First-principles data

1. PbF2(110)/tetragonal PbTiO3(100) interface: r2SCAN+rVV10 work of separation 1.38 J/m², shortest distance across 1.94 Å, interface dipole -0.153 eV
2. Fm-3m CaO(100) on I4/mmm Ba2PbO4(001): r2SCAN+rVV10 work of separation 0.638 J/m², shortest distance across 2.43 Å, interface dipole 0.548 eV
3. BeO(0001)A/Si2N2O(110) interface, lattice match 2: r2SCAN+rVV10 work of separation 2.47 J/m², shortest distance across 1.65 Å, interface dipole -3.41 eV
4. Fm-3m Cu(111) on P63/mmc Ti(0001), fit 2: r2SCAN+rVV10 work of separation 4.06 J/m², shortest distance across 2.42 Å, contact potential 0.111 eV
5. ZnO(11-20)/Ta3N5(110) interface: r2SCAN+rVV10 work of separation 1.61 J/m², shortest distance across 1.97 Å, interface dipole 0.191 eV
6. SrHfO3(010)/InP(100) interface, lattice match 2: r2SCAN+rVV10 work of separation 1.30 J/m², shortest distance across 2.10 Å, interface dipole -0.337 eV
7. TiO2(100) (P42/mnm)/cubic GaN(100) interface: r2SCAN+rVV10 work of separation 3.31 J/m², shortest distance across 1.80 Å, interface dipole -1.18 eV
8. SrF2(110)/Cu3NbSe4(110) interface: r2SCAN+rVV10 work of separation 0.546 J/m², shortest distance across 1.95 Å, interface dipole -1.04 eV
9. InGaSb2(100) [zincblende (110)]/CaF2(110) interface: r2SCAN+rVV10 work of separation 0.276 J/m², shortest distance across 2.18 Å, interface dipole 1.80 eV
10. Ru(10-11)/ScAlN2(110) [wurtzite (10-10)] interface: r2SCAN+rVV10 (remark: this method failed a lab check: work of separation) work of separation 2.92 J/m²
11. Pbca ZnSb(001) on Fm-3m MgO(100): r2SCAN+rVV10 work of separation 0.315 J/m², shortest distance across 3.21 Å, interface dipole 0.139 eV
12. Mo(100)/Y6WO12(01-12) interface: r2SCAN+rVV10 (remark: this method failed a lab check: work of separation) work of separation 1.77 J/m²